Within r²SCAN, LaNi3Al9 (space group R32, no. 155) is found to have a mean Bader basin volume (La) of 21.1 Å³, a mean Bader basin volume (Ni) of 28.0 Å³ and a mean Bader basin volume (Al) of 11.8 Å³.
Ni2SbSe2 (space group P63/mmc, no. 194) was studied in r2SCAN+rVV10, where its mean Bader basin volume (Ni) equals 11.8 Å³, its mean Bader basin volume (Sb) equals 19.0 Å³ and its mean Bader basin volume (Se) equals 23.8 Å³.
Within r2SCAN+rVV10, Ca5SnTe6 (space group C2/m, no. 12) is found to have a mean Bader basin volume (Ca) of 14.8 Å³, a mean Bader basin volume (Sn) of 25.2 Å³ and a mean Bader basin volume (Te) of 47.7 Å³.
Y2Cu2Au (space group C2/m) was studied in r²SCAN, where its mean Bader basin volume (Y) equals 16.8 Å³, its mean Bader basin volume (Cu) equals 21.3 Å³ and its mean Bader basin volume (Au) equals 26.9 Å³.
Within r²SCAN, SrBiNpO6 (space group P-31c, no. 163) is found to have a mean Bader basin volume (Sr) of 18.3 Å³, a mean Bader basin volume (Bi) of 18.8 Å³, a mean Bader basin volume (Np) of 13.4 Å³ and a mean Bader basin volume (O) of 16.5 Å³.
Within r²SCAN, LaZnIn5 (space group P4/mmm) is found to have a mean Bader basin volume (La) of 23.6 Å³, a mean Bader basin volume (Zn) of 17.8 Å³ and a mean Bader basin volume (In) of 27.7 Å³.
Pd6Zn5Si (space group Immm, no. 71) was studied in r²SCAN, where its mean Bader basin volume (Pd) equals 16.4 Å³, its mean Bader basin volume (Zn) equals 11.4 Å³ and its mean Bader basin volume (Si) equals 11.1 Å³.
Within r²SCAN, La4O3N2 (space group C2/m, no. 12) is found to have a mean Bader basin volume (La) of 21.1 Å³, a mean Bader basin volume (O) of 16.8 Å³ and a mean Bader basin volume (N) of 19.5 Å³.
Y2Pd5Cu2Zn (space group P4/mbm, no. 127) was studied in r²SCAN, where its mean Bader basin volume (Y) equals 14.4 Å³, its mean Bader basin volume (Pd) equals 19.4 Å³, its mean Bader basin volume (Cu) equals 12.5 Å³ and its mean Bader basin volume (Zn) equals 14.3 Å³.
Ca5Pd3 (space group I4/mcm, no. 140) was studied in r²SCAN, where its mean Bader basin volume (Ca) equals 16.6 Å³ and its mean Bader basin volume (Pd) equals 41.5 Å³.
Within r2SCAN+rVV10, CsRb2LuTe3 (space group C2/m, no. 12) is found to have a mean Bader basin volume (Cs) of 42.6 Å³, a mean Bader basin volume (Rb) of 32.5 Å³, a mean Bader basin volume (Lu) of 18.7 Å³ and a mean Bader basin volume (Te) of 64.5 Å³.
Within r²SCAN, Ba7Ge3N2 (space group Cmmm, no. 65) is found to have a mean Bader basin volume (Ba) of 29.2 Å³, a mean Bader basin volume (Ge) of 45.8 Å³ and a mean Bader basin volume (N) of 18.7 Å³.
2H-AgNiO2 (space group P63/mmc) was studied in r2SCAN+U, where its mean Bader basin volume (Ag) equals 17.1 Å³, its mean Bader basin volume (Ni) equals 7.7 Å³ and its mean Bader basin volume (O) equals 10.6 Å³.
SrNpO3 (space group Imma, no. 74) was studied in r2SCAN+U, where its mean Bader basin volume (Sr) equals 17.8 Å³, its mean Bader basin volume (Np) equals 16.4 Å³ and its mean Bader basin volume (O) equals 15.4 Å³.
ScTi5Ga3 (space group P63/mcm, no. 193) was studied in r²SCAN, where its mean Bader basin volume (Sc) equals 11.8 Å³, its mean Bader basin volume (Ti) equals 13.4 Å³ and its mean Bader basin volume (Ga) equals 24.0 Å³.
CoCrWO6 (space group P42nm) was studied in r2SCAN+U, where its mean Bader basin volume (Co) equals 7.3 Å³, its mean Bader basin volume (Cr) equals 7.6 Å³, its mean Bader basin volume (W) equals 8.5 Å³ and its mean Bader basin volume (O) equals 11.2 Å³.